Calculations on a Si dangling bond (backed by two N and one O) with added H near the interface of Si2N2O on Si(001) (3.4 Å into the amorphous Si2N2O from interface 2) with DFT-r2SCAN (remark: one site in one model; a lower structure may be missing; not checked against measurements) yield an energy of passivation with H₂ molecules as the source or sink of atoms (EF midway between the Si VBM and CBM, negative if exothermic) of -0.38 eV.
Calculations on a gain peak (mostly the twist of CH2 bonded to C and N) in the infrared difference spectrum (after less before, reacting groups only, field normal to the surface, 20 cm-1 line width) of the step O-H* + Hf(NEtMe)4 → O-Hf(NEtMe)3* + HNEtMe on Ge(100)-(2×1):H,OH (one of each per dimer, OH at the same end of every dimer in a row) (1.3 nm² surface cell) with r2SCAN+rVV10 (remark: not checked against measurements; the product may have lower forms) yield a height-matched single-line IR intensity gained per simulation cell of 7.4 km/mol.
With DFT-HSE06, we obtain for an extra copper atom in an interstitial position near the (001) Si/SiO₂ boundary (atomistic model 2) (2.7 Å into the Si from interface 1, bonded to 1 O + 6 Si at charge +1, bonded to 1 O + 1 Si at charge -1) (remark: one site in one model; includes a wider rearrangement of the stack; its depth differs with its charge) a Hubbard U of the defect level, U_eff, with q = 0 as the middle charge state of -0.30 eV.
Calculations on SiH3(NMe2) adsorbed on bare anatase TiO2(001) (0.78 intact molecules per nm²) with RPBE-D3//r2SCAN+rVV10 (remark: not checked against measurements; the real surface's reconstruction is left out; the surface is metastable, as it has a lower form) yield an adsorption energy E_ads (negative = exothermic) of -1.80 eV.